Q: What does r²SCAN+U and HSE06 give for Ca₂CrVO₆ in P2₁/c, No. 14?
A: The electronic part of the relative permittivity (εel) is 6.11, the ionic permittivity is 34.6, the refractive index is 2.47, the optical birefringence is 0.031, the R (below Eg) is 0.180 and the electronic part of the polarisability (αel) is 16.0 Å³ per formula unit.

Task: estimate the HSE06 result for SrAl₂Cl₈ in I4₁/acd, No. 142.
Answer: electronic part of the relative permittivity (εel) 2.42, refractive index 1.55, optical birefringence 0.009, R (below Eg) 0.047 and electronic part of the polarisability (αel) 24.8 Å³ per formula unit